When an O atom (bonded to 2 Ga and 1 Zn; 3.79 Å from the defect) at an O vacancy (charge +2; the missing O was bonded to 1 In, 1 Ga and 1 Zn; nearest metals Ga at 2.4 Å, Zn at 2.6 Å, In at 2.6 Å, Ga at 2.8 Å and Ga at 2.9 Å) in amorphous In-Ga-Zn-O (In:Ga:Zn = 1:4:1) is calculated with r²SCAN (remark: such values missed their lab check; a learned potential made the glass), the ¹⁷O quadrupole coupling C_Q (eQV_zz/h) is 6.14 MHz and the quadrupolar asymmetry is 0.39.
When an O atom (bonded to 3 Ga at 1.85 to 1.89 Å) (the highest in coupling of 3 such) in amorphous Ga-Zn oxide (Ga:Zn = 5:1) (defect-free, quenched sample 6) is calculated with HSE06 on r²SCAN geometries (remark: such values missed their lab check; a learned potential made the glass), the ¹⁷O quadrupole coupling C_Q (eQV_zz/h) is 6.63 MHz.
When an O atom (bonded to 2 In and 1 Ga; 3.13 Å from the defect) at interstitial H (charge -1; as H on metal; nearest metals In at 1.8 Å, Ga at 2.4 Å, Ga at 2.9 Å, In at 2.9 Å and Zn at 3.0 Å) in amorphous In-Ga-Zn-O (In:Ga:Zn = 3:2:1) is calculated with LAK on r²SCAN geometries (remark: such values missed their lab check; a learned potential made the glass; usually not the lowest form at this charge), the ¹⁷O quadrupole coupling C_Q (eQV_zz/h) is 5.08 MHz.
We ran r²SCAN on an O atom (bonded to 3 In and 1 Zn; 2.89 Å from the defect) at an O vacancy holding two H (charge +2; as one H on metal and a hydroxyl; the missing O was bonded to 3 In; nearest metals In at 2.0 Å, In at 2.1 Å, In at 2.3 Å, Zn at 3.4 Å and In at 3.6 Å) in amorphous In-Zn oxide (In:Zn = 5:1) (remark: such values missed their lab check; a learned potential made the glass) and found that its ¹⁷O quadrupole coupling C_Q (eQV_zz/h) is -2.14 MHz and its quadrupolar asymmetry is 0.87.
We ran r²SCAN on an O atom (bonded to 2 Ga and 1 Zn; 3.33 Å from the defect) at an O vacancy (charge 0; the missing O was bonded to 2 Ga and 1 Zn; nearest metals Ga at 1.4 Å, Ga at 1.7 Å, Zn at 2.1 Å, Ga at 3.5 Å and Ga at 3.8 Å) in amorphous gallium zinc oxide with an atomic Ga:Zn ratio of 2:1 (remark: such values missed their lab check; a learned potential made the glass) and found that its ¹⁷O quadrupole coupling C_Q (eQV_zz/h) is 4.97 MHz and its quadrupolar asymmetry is 0.21.
We ran r²SCAN on an O atom (bonded to 3 In at 2.14 to 2.28 Å) in amorphous In-Ga oxide (In:Ga = 3:1) (defect-free, quenched sample 6) (remark: such values missed their lab check; a learned potential made the glass; the sign means little, as η is near 1) and found that its ¹⁷O quadrupole coupling C_Q (eQV_zz/h) is -3.24 MHz and its quadrupolar asymmetry is 1.
When an O atom (bonded to 1 Ga and 2 Zn; 3.79 Å from the defect) at an O vacancy holding two H (charge 0; as two H on metals; the missing O was bonded to 2 Ga and 1 Zn; nearest metals Zn at 1.7 Å, Ga at 2.3 Å, Ga at 2.3 Å, Zn at 3.4 Å and Ga at 3.4 Å) in amorphous gallium zinc oxide with an atomic Ga:Zn ratio of 1:2 is calculated with HSE06 on r²SCAN geometries (remark: such values missed their lab check; a learned potential made the glass), the ¹⁷O quadrupole coupling C_Q (eQV_zz/h) is 4.53 MHz.
When an O atom (bonded to 2 Ga and 1 Zn; 2.77 Å from the defect) at interstitial H (charge +1; as a hydroxyl; nearest metals Zn at 2.6 Å, Zn at 2.6 Å, Zn at 2.7 Å, Zn at 3.1 Å and Ga at 3.4 Å) in amorphous gallium zinc oxide with an atomic Ga:Zn ratio of 1:5 is calculated with HSE06 on r²SCAN geometries (remark: such values missed their lab check; a learned potential made the glass; includes a lasting rearrangement of the glass), the ¹⁷O quadrupole coupling C_Q (eQV_zz/h) is 5.24 MHz.
We ran HSE06 on r²SCAN geometries on an O atom (bonded to 1 Ga and 3 Zn; 2.71 Å from the defect) at an O vacancy holding one H (charge -1; as H on metal; the missing O was bonded to 1 Ga and 3 Zn; nearest metals Ga at 1.8 Å, Zn at 2.0 Å, Zn at 2.0 Å, Zn at 2.6 Å and In at 3.3 Å) in amorphous In-Ga-Zn oxide (In:Ga:Zn = 1:3:6) (remark: such values missed their lab check; a learned potential made the glass; it may ionize in a larger cell; metals trap two of the electrons, and in HSE06 such forms are almost never as stable as charge +1) and found that its ¹⁷O quadrupole coupling C_Q (eQV_zz/h) is -2.13 MHz.
We ran HSE06 on r²SCAN geometries on an O atom (bonded to 3 Ga at 1.88 to 1.94 Å) (the higher in coupling of 2 such) in Ga2O3 in the amorphous state (undefected host, quenched structure no. 7) (remark: such values missed their lab check; a learned potential made the glass) and found that its ¹⁷O quadrupole coupling C_Q (eQV_zz/h) is 6.96 MHz.
We ran LAK on r²SCAN geometries on an O atom (bonded to 3 In; 3.84 Å from the defect) at interstitial H (charge -1; as a hydroxyl; nearest metals In at 2.4 Å, Ga at 2.5 Å, In at 2.8 Å, In at 2.8 Å and In at 3.2 Å) in amorphous In-Ga-Zn oxide (In:Ga:Zn = 2:1:1) (remark: such values missed their lab check; a learned potential made the glass; it may ionize in a larger cell; metals trap two of the electrons, and in HSE06 such forms are almost never as stable as charge +1; includes a lasting rearrangement of the glass) and found that its ¹⁷O quadrupole coupling C_Q (eQV_zz/h) is 3.42 MHz.
When an O atom (bonded to 3 Ga; 2.36 Å from the defect) at an O vacancy (charge +2; the missing O was bonded to 1 In and 2 Ga; nearest metals In at 1.9 Å, Ga at 2.0 Å, Ga at 2.6 Å, Ga at 2.7 Å and In at 3.3 Å) in amorphous In-Ga oxide (In:Ga = 1:5) is calculated with r²SCAN (remark: such values missed their lab check; a learned potential made the glass; includes a lasting rearrangement of the glass), the ¹⁷O quadrupole coupling C_Q (eQV_zz/h) is 6.86 MHz and the quadrupolar asymmetry is 0.22.
We ran HSE06 on r²SCAN geometries on an O atom (bonded to 1 In, 1 Ga and 1 Zn; 3.17 Å from the defect) at an O vacancy holding two H (charge 0; as two H on metals; the missing O was bonded to 2 In and 2 Zn; nearest metals In at 2.0 Å, Zn at 2.0 Å, Zn at 2.2 Å, In at 2.7 Å and Ga at 3.3 Å) in amorphous InGaZnO4 generated with a cooling rate of 3 K/ps (remark: such values missed their lab check; a learned potential made the glass) and found that its ¹⁷O quadrupole coupling C_Q (eQV_zz/h) is 5.40 MHz.
When an O atom (bonded to 1 In and 3 Ga; to 1 In and 2 Ga without the defect; 2.59 Å from the defect) at an O vacancy with one H 3.9 Å away (charge -1; as H on metal; the missing O was bonded to 1 In and 2 Ga; the metals nearest to the vacant site are In at 1.4 Å, Ga at 1.7 Å, Zn at 2.2 Å, Ga at 2.8 Å and Zn at 3.6 Å) in amorphous In-Ga-Zn-O (In:Ga:Zn = 1:2:1) is calculated with LAK on r²SCAN geometries (remark: such values missed their lab check; a learned potential made the glass; metals trap two of the electrons, and in HSE06 such forms are almost never as stable as charge +1; the sign means little, as η is near 1), the ¹⁷O quadrupole coupling C_Q (eQV_zz/h) is 2.85 MHz.
We ran LAK on r²SCAN geometries on an O atom (bonded to 3 In and 1 Ga; to 2 In and 1 Ga without the defect; 2.87 Å from the defect) at an O vacancy holding one H (charge -1; as H on metal; the missing O was bonded to 2 In and 1 Ga; nearest metals In at 1.6 Å, Ga at 1.8 Å, In at 2.2 Å, In at 3.5 Å and In at 3.5 Å) in amorphous indium gallium oxide with an atomic In:Ga ratio of 2:1 (remark: such values missed their lab check; a learned potential made the glass; it may ionize in a larger cell; metals trap two of the electrons, and in HSE06 such forms are almost never as stable as charge +1) and found that its ¹⁷O quadrupole coupling C_Q (eQV_zz/h) is -4.06 MHz.
When an O atom (bonded to 1 In and 2 Zn; 3.14 Å from the defect) at an O vacancy (charge +2; the missing O was bonded to 1 Ga and 3 Zn; nearest metals Zn at 2.2 Å, Ga at 2.2 Å, Zn at 2.2 Å, Zn at 2.6 Å and Ga at 3.2 Å) in amorphous In-Ga-Zn-O (In:Ga:Zn = 2:1:3) is calculated with r²SCAN (remark: such values missed their lab check; a learned potential made the glass; includes a lasting rearrangement of the glass), the ¹⁷O quadrupole coupling C_Q (eQV_zz/h) is 4.38 MHz and the quadrupolar asymmetry is 0.39.
We ran LAK on r²SCAN geometries on an O atom (of a hydroxyl; neighbours In at 2.12 Å (which has 5 O), In at 2.19 Å (6 O); H at 0.988 Å; 0.99 Å from the defect) at interstitial H (charge +1; as a hydroxyl; nearest metals In at 2.5 Å, In at 2.6 Å, In at 2.7 Å, In at 2.8 Å and In at 3.0 Å) in In2O3 in the amorphous state (remark: such values missed their lab check; a learned potential made the glass) and found that its ¹⁷O quadrupole coupling C_Q (eQV_zz/h) is -5.56 MHz and its quadrupolar asymmetry is 0.14.
We ran LAK on r²SCAN geometries on an O atom (bonded to 2 In and 1 Ga; 1.96 Å from the defect) at interstitial H (charge -1; as a hydroxyl; nearest metals Ga at 2.5 Å, Ga at 2.6 Å, In at 2.8 Å, In at 3.0 Å and In at 3.1 Å) in amorphous indium gallium oxide with an atomic In:Ga ratio of 1:2 (remark: such values missed their lab check; a learned potential made the glass; metals trap two of the electrons, and in HSE06 such forms are almost never as stable as charge +1; includes a lasting rearrangement of the glass) and found that its ¹⁷O quadrupole coupling C_Q (eQV_zz/h) is 5.08 MHz.
When an O atom (bonded to 1 Ga and 3 Zn; 2.73 Å from the defect) at interstitial H (charge -1; as H on metal; nearest metals Zn at 1.7 Å, Zn at 1.7 Å, Ga at 3.1 Å, Ga at 3.2 Å and Ga at 3.4 Å) in amorphous gallium zinc oxide with an atomic Ga:Zn ratio of 1:1 is calculated with LAK on r²SCAN geometries (remark: such values missed their lab check; a learned potential made the glass; usually not the lowest form at this charge; the sign means little, as η is near 1), the ¹⁷O quadrupole coupling C_Q (eQV_zz/h) is -1.92 MHz.
We ran HSE06 on r²SCAN geometries on an O atom (bonded to 2 In and 2 Zn at 1.93 to 2.52 Å) in amorphous In-Ga-Zn-O (In:Ga:Zn = 1:1:4) (undefected host, quenched structure no. 6) (remark: such values missed their lab check; a learned potential made the glass) and found that its ¹⁷O quadrupole coupling C_Q (eQV_zz/h) is 2.31 MHz.
We ran LAK on r²SCAN geometries on an O atom (bonded to 3 In; 3.30 Å from the defect) at an O vacancy (charge +2; the missing O was bonded to 4 In; nearest metals In at 2.2 Å, In at 2.5 Å, In at 2.6 Å, In at 2.7 Å and In at 3.1 Å) in amorphous In-Ga-Zn-O (In:Ga:Zn = 3:1:1) (remark: such values missed their lab check; a learned potential made the glass) and found that its ¹⁷O quadrupole coupling C_Q (eQV_zz/h) is 4.75 MHz.
When an O atom (bonded to 3 In and 1 Zn; 3.12 Å from the defect) at an O vacancy (charge 0; the missing O was bonded to 2 In and 2 Zn; nearest metals In at 1.7 Å, In at 2.0 Å, Zn at 2.1 Å, Zn at 2.5 Å and In at 3.6 Å) in amorphous indium zinc oxide with an atomic In:Zn ratio of 1:1 is calculated with r²SCAN (remark: such values missed their lab check; a learned potential made the glass; the sign means little, as η is near 1), the ¹⁷O quadrupole coupling C_Q (eQV_zz/h) is 1.50 MHz and the quadrupolar asymmetry is 0.94.
When an O atom (bonded to 3 In and 1 Ga; 3.85 Å from the defect) at an O vacancy holding two H (charge +2; as one H on metal and a hydroxyl; the missing O was bonded to 3 In; nearest metals In at 2.1 Å, In at 2.1 Å, In at 2.2 Å, In at 3.0 Å and In at 3.5 Å) in amorphous In-Ga-Zn oxide (In:Ga:Zn = 4:1:1) is calculated with LAK on r²SCAN geometries (remark: such values missed their lab check; a learned potential made the glass; the structure isn't a minimum in HSE06), the ¹⁷O quadrupole coupling C_Q (eQV_zz/h) is -1.93 MHz.
We ran HSE06 on r²SCAN geometries on an O atom (bonded to 2 Ga and 1 Zn; to 2 Ga without the defect; 2.87 Å from the defect) at an O vacancy with one H 4.8 Å away (charge -1; as H on metal; the missing O was bonded to 1 In and 2 Zn; the metals nearest to the vacant site are In at 1.4 Å, Zn at 2.0 Å, Zn at 2.5 Å, Zn at 3.1 Å and Zn at 3.3 Å) in amorphous In-Ga-Zn-O (In:Ga:Zn = 1:1:2) (remark: such values missed their lab check; a learned potential made the glass; metals trap two of the electrons, and in HSE06 such forms are almost never as stable as charge +1) and found that its ¹⁷O quadrupole coupling C_Q (eQV_zz/h) is 5.20 MHz.